{"formula": "AuAg3S2", "sg": "R-3m", "xc": "r²SCAN", "heat of formation [eV per atom]": -0.11}
{"formula": "In2GaAl2P5", "sg": "I-4m2", "xc": "PET-OMAD-S (machine-learned potential)", "heat of formation [eV per atom]": -0.37}
{"formula": "InHf2C MAX phase", "xc": "SOGGA", "heat of formation [eV per atom]": -0.79}
{"formula": "Sn2Pb2TeS2Se", "sg": "Cm", "xc": "PET-OMAD-S (machine-learned potential)", "heat of formation [eV per atom]": -0.44}
{"formula": "VNb3C2Si2", "sg": "Pm", "xc": "PBEsol", "heat of formation [eV per atom]": -0.55}
{"formula": "ZnSnO2", "sg": "P63mc", "xc": "rVV10", "heat of formation [eV per atom]": -1.28}
{"formula": "PbLa2SnO6", "sg": "R3", "xc": "HSE06", "heat of formation [eV per atom]": -2.41}
{"formula": "Ir2CaSiGe", "sg": "I4mm", "xc": "PET-OMAD-S (machine-learned potential)", "heat of formation [eV per atom]": -0.82}
{"formula": "AlCuLa", "sg": "Imm2", "xc": "PBEsol", "heat of formation [eV per atom]": -0.33}
{"formula": "SnHgAu2Te4", "sg": "I-42m", "xc": "PET-MAD-S 1.6 (machine-learned potential)", "heat of formation [eV per atom]": -0.12}
{"formula": "Sb8Te5S7", "sg": "Pm", "xc": "r2SCAN+D3(BJ)", "heat of formation [eV per atom]": -0.23}
{"formula": "CrZrN", "sg": "P4/nmm", "xc": "OFR2", "heat of formation [eV per atom]": -1.21}
{"formula": "ZrMg2S3O", "sg": "Cm", "xc": "r²SCAN", "heat of formation [eV per atom]": -1.97}
{"formula": "Cu2ZrHf", "sg": "P4mm", "xc": "r²SCAN", "heat of formation [eV per atom]": -0.14}
{"formula": "W2SeSTe2", "sg": "Pm", "xc": "LDA", "remark": "doubtful: it includes the strain energy of another functional's geometry", "heat of formation [eV per atom]": -0.36}
{"formula": "AgAuMg6", "sg": "I4/mmm", "xc": "r²SCAN", "heat of formation [eV per atom]": -0.22}
{"formula": "Mg4AlSn", "sg": "P4/mmm", "xc": "r²SCAN", "heat of formation [eV per atom]": -0.05}
{"formula": "LiCuSe", "sg": "F-43m", "xc": "RPA@r2SCAN", "heat of formation [eV per atom]": -0.82}
{"formula": "ZrSi3CGe3", "sg": "Pmm2", "xc": "HSE06", "heat of formation [eV per atom]": 0.08}
{"formula": "Cu3Ga3SiSe8", "sg": "P-4", "xc": "WC", "remark": "doubtful: it includes the strain energy of another functional's geometry", "heat of formation [eV per atom]": -0.44}
{"formula": "BaCa5Ga2O2", "sg": "I4/mmm", "xc": "SevenNet-l3i5 (machine-learned potential)", "heat of formation [eV per atom]": -1.32}
{"formula": "Cd5Mg2Se7", "sg": "R3m", "xc": "MACE-MPA-0+D3(BJ) (machine-learned potential)", "heat of formation [eV per atom]": -0.77}
{"formula": "LaNi2Si", "sg": "R-3m", "xc": "vdW-DF2", "heat of formation [eV per atom]": -0.58}
{"formula": "GaBAsSb", "sg": "Pmm2", "xc": "PET-MAD-S 1.6 (machine-learned potential)", "heat of formation [eV per atom]": 0.08}
{"formula": "PdRh", "sg": "P-6m2", "xc": "HSE06", "remark": "doubtful: a missing or small moment may come from starting with too little spin, or none", "heat of formation [eV per atom]": 0.18}
{"formula": "Zn6S3Se2Te", "sg": "P-4m2", "xc": "PET-OMat-S (machine-learned potential)", "heat of formation [eV per atom]": -0.70}
{"formula": "MgScCu2Ga2", "sg": "P-3m1", "xc": "r2SCAN+D3(BJ)-ATM+SOC", "heat of formation [eV per atom]": -0.39}
{"formula": "Al3InNi4", "sg": "P4/mmm", "xc": "HSE06", "remark": "doubtful: it includes the strain energy of another functional's geometry", "heat of formation [eV per atom]": -0.59}
{"formula": "Ti2RuAl5", "sg": "Cmmm", "xc": "r²SCAN", "heat of formation [eV per atom]": -0.51}
{"formula": "Sc2SrBaSe6", "sg": "Cm", "xc": "PBEsol", "heat of formation [eV per atom]": -1.61}
{"formula": "Cs2TeO4", "sg": "I4/mmm", "xc": "r2SCAN+rVV10", "remark": "doubtful: it includes the strain energy of another functional's geometry", "heat of formation [eV per atom]": -1.58}
{"formula": "Cd4BrCl7", "sg": "Pm", "xc": "r2SCAN+D3(BJ)", "heat of formation [eV per atom]": -1.39}